First-principles data

Compound & Case & Method & Remark & dNN of C [Å] & CN of C \\
\hline
additional C atom in a-W4N & arithmetic mean over the sampled cells, lowest-energy position & r²SCAN & a most stable site has a host atom moved to another place, and a lower one may have been missed; a learned potential made the glass & 2.09 & 6.7 \\